First-principles data

tetragonal AgCd₂BO₄ (I4̄2m); r²SCAN (remark: without LO-TO splitting); highest Γ-point phonon frequency 830 1/cm
L12 TiNi₃ (Pm3̄m); GGA-PBEsol (remark: without LO-TO splitting); highest Γ-point phonon frequency 280 1/cm
cubic KPN₂ (Fd3̄m); GGA-PBEsol (remark: without LO-TO splitting); highest Γ-point phonon frequency 1318 1/cm
tetragonal Mn₂AlSi (P4/mmm); GGA-PBEsol (remark: without LO-TO splitting); highest Γ-point phonon frequency 359 1/cm